(111) BaTiO₃/CaTiO₃ perovskite SL, 3/1 cation monolayers per period, unstressed, P1 phase, a ≤ b ≤ c in pseudocubic notation by r2SCAN+rVV10 (remark: not checked against measurements) → mean polar displacement Δ_Ti along a 0.013 angstrom, mean Ti polar displacement along the b axis 0.040 angstrom, avg. Ti polar shift ∥ c 0.186 angstrom
In-Zn-O in the amorphous phase (In:Zn at. ratio 1:3), In atom (with a share of the trapped electrons; neighbours O at 2.10, 2.13, 2.26, 2.36 and 2.36 Å; nearest metal Zn at 3.00 Å; 2.18 Å from the defect) at an O vacancy (charge 0; the missing O was bonded to 2 In and 2 Zn; nearest metals Zn at 1.8 Å, In at 2.2 Å, In at 2.2 Å, Zn at 2.4 Å and Zn at 3.1 Å) by DFT-r2SCAN (remark: a learned potential made the glass; it may ionize in a larger cell) → sphere-projected s population difference for the same atom (defective minus defect-free) 0.05
hydroxylated (0001) surface of α-Al₂O₃ with a bridging OH density of 15.3 nm⁻², reaction O-H* + O-WCl4* → (O)2WCl3* + HCl (later ligand exchange; following O-H* + WCl5 → O-WCl4* + HCl; the grafted W is bonded to one O of the surface), 1.37 nm² simulation cell by RPBE//r2SCAN+rVV10 (remark: not checked against measurements) → ΔE_rxn (separated products, best site found) 0.16 eV
gas-phase formation of In(NH₂)₃ and CH₄ from In(CH₃)(NH₂)₂ and NH₃ by protonolysis by ωB97X-D3(BJ) → entropy change of the reaction at 298 K and 1 bar -26.5 J/(mol K), zero-point vibrational energy contribution to the heat of reaction 0.0 kJ/mol